Computed values

NiCoFe3, (11-20) slab, about 7 Å thick by r2SCAN (remark: not the ground state) -> magnetization M 2.3 μB per atom
RuTl2Cl2Br4 (C2/m, #12) by HSE06 -> magnetization M 0.2 μB per atom
K2MoCl4Br2 (C2/m) by HISS -> magnetization M 0.2 μB per atom
Ni2Sc3Mg2, (110) slab, about 11 Å thick (on the ordered crystal's own axes) by HSEsol -> magnetization M 0.1 μB per atom
Ni3Fe2Mn (1 0 1) surface (P4/mmm, #123), 9.5 Å film by r2SCAN -> magnetization M 1.9 μB per atom
Ga4Mn3YO12 (Im-3, #204) by HSE06 (remark: not the ground state) -> magnetization M 0.6 μB per atom
Rh4IrCo5La2 (C2/m, #12) by PBEsol -> magnetization M 0.7 μB per atom
CoPt2O6 (P-31m), (11-20) surface, 10.2 Å film by PBEsol -> magnetization M 0.4 μB per atom
SrFeO2Cl (C2/m), (110) surface, 10.8 Å film by HSE06 (remark: not the ground state) -> magnetization M 1.0 μB per atom
VMg2I6 (P-31m, #162) by HSE12 -> magnetization M 0.3 μB per atom
Al2FeSc (1 1 0) surface (P4/mmm, #123), 4.1 Å film by rMS-RPBEl -> magnetization M 0.5 μB per atom
In3Ho (Pm-3m, #221) by PBEsol+SOC -> magnetization M 0.9 μB per atom